- SbSe [No. 44], -4.5% biaxial strain in the (010) plane, other dimensions held: rev-vdW-DF2 density of states N(E) averaged over approximately E_F ± 0.2 eV 0.142 states/eV per atom, strain energy per atom 55.12 meV per atom, mean in-plane normal stress in the tension-positive convention -7.616 GPa
- PuPt [Pm-3m]: PBEsol+SOC density of states N(E) averaged over approximately E_F ± 0.2 eV 2.881 states/eV per atom, largest local magnetic moment (spin contribution) 4.732 Bohr magnetons, largest orbital moment magnitude on any atom 2.558 Bohr magnetons, structural energy difference relative to the Cmcm form 61.75 meV per atom
- HfPd7 [No. 225], at 6 GPa: revTPSS density of states N(E) averaged over approximately E_F ± 0.2 eV 0.876 states/eV per atom
- ScNiBi2 [No. 129], at 1 GPa: mBEEF density of states N(E) averaged over approximately E_F ± 0.2 eV 0.570 states/eV per atom
- NiPtCuAl3 [No. 25], at 5 GPa: r2SCAN density of states N(E) averaged over approximately E_F ± 0.2 eV 0.397 states/eV per atom
- In3AlN3Sb [No. 156]: WC density of states N(E) averaged over approximately E_F ± 0.2 eV 0.191 states/eV per atom
- Heusler Mn2VAl [No. 225]: PBEsol (remark: doubtful) density of states N(E) averaged over approximately E_F ± 0.2 eV 0.728 states/eV per atom, average v_F 2.188 10⁵ m/s, electron spin polarization in an energy window around E_F -91.37 %, largest local magnetic moment (spin contribution) 1.305 Bohr magnetons [experiment: ordered moment 1.5 μB (L21, for Mn, 298 K, neutron powder diffraction)]
- Ti2ScN [No. 166], on the lattice of Ti2GaN: r2SCAN density of states N(E) averaged over approximately E_F ± 0.2 eV 0.854 states/eV per atom, average v_F 2.581 10⁵ m/s, G_Hill 70.00 GPa, isotropic Young's modulus in the Voigt–Reuss–Hill (VRH) scheme 187.0 GPa, c11 361.9 GPa, c12 102.4 GPa
- WCo4Ga3 [No. 123]: PBEsol density of states N(E) averaged over approximately E_F ± 0.2 eV 0.611 states/eV per atom, G_Hill 94.01 GPa, isotropic Young's modulus in the Voigt–Reuss–Hill (VRH) scheme 247.7 GPa, c11 365.8 GPa, c13 201.8 GPa, c44 148.3 GPa
- NbPt [No. 10], +3.38% shear strain between [001] and [010]: r2SCAN density of states N(E) averaged over approximately E_F ± 0.2 eV 0.536 states/eV per atom, strain energy per atom 5.326 meV per atom, shearing stress 3.091 GPa
- Al4Bi3Sb [No. 107]: r2SCAN (remark: doubtful: it relaxed to a cell whose proportions differ from the given one's by over 8%) density of states N(E) averaged over approximately E_F ± 0.2 eV 0.150 states/eV per atom, G_Hill 10.04 GPa, isotropic Young's modulus in the Voigt–Reuss–Hill (VRH) scheme 25.31 GPa, c11 52.90 GPa, c12 33.98 GPa, c13 8.17 GPa
- VTaNbN3 [No. 156], at 3 GPa: PBEsol density of states N(E) averaged over approximately E_F ± 0.2 eV 0.586 states/eV per atom
- NaGaSSe [No. 156]: LDA density of states N(E) averaged over approximately E_F ± 0.2 eV 1.046 states/eV per atom, average v_F 2.277 10⁵ m/s
- PbSi4C3Ge2 [Imm2]: GFN1-xTB (tight binding) density of states N(E) averaged over approximately E_F ± 0.2 eV 0.177 states/eV per atom
- ordered Zr0.5Ti0.5Se1.5Te0.5 [No. 8], at 1.5 GPa: TM density of states N(E) averaged over approximately E_F ± 0.2 eV 0.215 states/eV per atom
- Nb3MoRu2 [No. 123], -1% biaxial strain in the (001) plane: LDA density of states N(E) averaged over approximately E_F ± 0.2 eV 0.812 states/eV per atom
- rocksalt HgTe, at 3 GPa: r2SCAN density of states N(E) averaged over approximately E_F ± 0.2 eV 0.541 states/eV per atom, average v_F 8.357 10⁵ m/s
- Nb4Co [Ibam]: PBEsol density of states N(E) averaged over approximately E_F ± 0.2 eV 1.036 states/eV per atom
- CeNi [No. 63], +0.5% uniaxial strain along [010]: r2SCAN density of states N(E) averaged over approximately E_F ± 0.2 eV 2.023 states/eV per atom, average v_F 1.635 10⁵ m/s
- YCoF6 [R-3]: rMS-RPBEl (remark: doubtful: the average over energy may be far from the value at the Fermi level itself, and can even change the other way) density of states N(E) averaged over approximately E_F ± 0.2 eV 0.673 states/eV per atom
- W2Si3C5 [No. 44]: HSE06 density of states N(E) averaged over approximately E_F ± 0.2 eV 0.238 states/eV per atom
- ZrTiSi [No. 139]: PBEsol density of states N(E) averaged over approximately E_F ± 0.2 eV 0.873 states/eV per atom, G_Hill 70.25 GPa, isotropic Young's modulus in the Voigt–Reuss–Hill (VRH) scheme 180.8 GPa, c11 188.4 GPa, c12 141.4 GPa, c13 78.24 GPa
- Lu2Re2C3 [No. 12]: PBEsol density of states N(E) averaged over approximately E_F ± 0.2 eV 0.350 states/eV per atom
- NiAuPd3Al [No. 187]: LDA density of states N(E) averaged over approximately E_F ± 0.2 eV 0.521 states/eV per atom
- PtPdFe3 [No. 107]: r2SCAN density of states N(E) averaged over approximately E_F ± 0.2 eV 0.670 states/eV per atom, electron spin polarization in an energy window around E_F -62.72 %, largest local magnetic moment (spin contribution) 3.051 Bohr magnetons
- Mn3FePt4 [P4/mmm]: PBEsol (remark: not the ground state) density of states N(E) averaged over approximately E_F ± 0.2 eV 0.757 states/eV per atom, electron spin polarization in an energy window around E_F -7.61 %, largest local magnetic moment (spin contribution) 3.653 Bohr magnetons, magnetocrystalline anisotropy per atom (positive favours an easy axis over an easy plane) 1.981 meV per atom, K_MCA (> 0 for an easy axis) 22.51 MJ/m³, orbital moment m_orb of the most strongly magnetic element 0.036 Bohr magnetons
- ZrMo2SiC4 [No. 156]: PBEsol density of states N(E) averaged over approximately E_F ± 0.2 eV 0.337 states/eV per atom
- SrIrNi [No. 74], -1.6% uniaxial strain along [100]: r2SCAN density of states N(E) averaged over approximately E_F ± 0.2 eV 0.636 states/eV per atom, strain energy per atom 1.895 meV per atom, uniaxial stress (+ tensile, − compressive) -2.488 GPa
- HfZr3NbN5 [No. 44]: MS2 density of states N(E) averaged over approximately E_F ± 0.2 eV 0.357 states/eV per atom
- Mg4PdHg2 [No. 166], on the lattice of Mg4PdZn2: PBEsol density of states N(E) averaged over approximately E_F ± 0.2 eV 0.288 states/eV per atom
- Pd5AuBi4 [No. 71], +2.25% shear strain between [010] and [001]: PBEsol density of states N(E) averaged over approximately E_F ± 0.2 eV 0.454 states/eV per atom, strain energy per atom 0.582 meV per atom, shearing stress 0.383 GPa
- Sc2In2SbTe3 [No. 44]: HSE06 density of states N(E) averaged over approximately E_F ± 0.2 eV 0.229 states/eV per atom